Cu₅Mg (100) (#12), 11.6 Å slab; SG4; work function: 4.25 eV
Sn₂IrRhBa (100) (#129), 9.2 Å slab; LDA; work function: 3.85 eV
PdPt₄Ti₅ (110) (#123), 5.9 Å slab; HSE06; work function: 3.94 eV
W₂Sc₂C₃ (001) (#12), 10.3 Å slab; PBEsol; work function: 4.37 eV
Ni₂PdPtFe₂ (110) (#123), 11.1 Å slab; HSE06; work function: 4.55 eV
RuTi₂B₂ (100) (#127), 8.7 Å slab; HSE06; work function: 3.83 eV
In₃PtBa (100) (#129), 4.8 Å slab; HSE06; work function: 3.10 eV
Ni₆Pt (11-20) (#166), 5.1 Å slab; PBEsol; work function: 4.75 eV
SnAgSc (10-10) (#186), 7.9 Å slab; PBEsol; work function: 4.58 eV
Al₄GaAs₄Sb (100) (#119), 6.1 Å slab; PBEsol (remark: doubtful); work function: 4.82 eV
VW4Si3 (I4/mcm), (101) surface, 10.7 Å film; PBEsol; work function: 4.59 eV
Sn₄Cu (100) (#125), 9.4 Å slab; LDA; work function: 4.53 eV
WZnAl2 (I-4m2), (100) surface, 9.2 Å film; SCAN+rVV10; work function: 4.44 eV
SnFeMn₂ (110) (#216), 8.4 Å slab; r2SCAN+rVV10; work function: 4.46 eV
Sn2SSe2Te (Imm2), (110) surface, 10.9 Å film; PBEsol; work function: 4.88 eV
Zn₅Sc₄Ca (101) (#123), 6.6 Å slab; HISS; work function: 3.49 eV
Al₃Co₄Ta (100) (#139), 6.1 Å slab; PBEsol; work function: 4.87 eV
Sc₂SeS (11-20) (#194), 5.5 Å slab; HSE06; work function: 2.82 eV
Cu₄Pd₅V (110) (#123), 8.5 Å slab; LDA; work function: 5.18 eV
RuY₂Ca (110) (#123), 9.6 Å slab; PBEsol; work function: 3.15 eV
Sn₂PbTe₃ (100) (#71), 6.7 Å slab; WC (remark: doubtful); work function: 4.23 eV
Ag₂Pt₅Mg (100) (#139), 5.9 Å slab; HSE06; work function: 4.91 eV
W₂ZrHfC₄ (010) (#12), 6.3 Å slab; HSE06; work function: 3.68 eV
Hf2TiTe6, neutral Hf vacancy in a sheet, 27-atom cell; r²SCAN; work function: 5.41 eV
Fe5Zn (Cmmm), (010) surface, 11.8 Å film; MS-PBEl; work function: 4.56 eV
SnAg₂ (100) (#139), 3.6 Å slab; r2SCAN+SOC; work function: 4.21 eV
PdSrBa₂ (010) (#71), 6.1 Å slab; SG4; work function: 2.22 eV
ZnCa (110) (#221), 15.3 Å slab; r2SCAN+rVV10; work function: 3.18 eV
BaMg2AuSi (I4mm), (100) surface, 9.1 Å film; PBEsol; work function: 3.27 eV
Ag₅Se₄ (001) (#87), 8.6 Å slab; BEEF-vdW; work function: 5.53 eV
Pd6Au5Ag (P2/m), (001) surface, 6.9 Å film; r²SCAN; work function: 5.33 eV
SnNiRhLaSb (100) (#129), 4.4 Å slab; r²SCAN; work function: 3.95 eV